According to GGA-PBEsol, InGaAl3P5 (space group R3m) (+2.4% biaxial strain parallel to (0001)) has a mean atomic volume of 22.1 A^3/atom.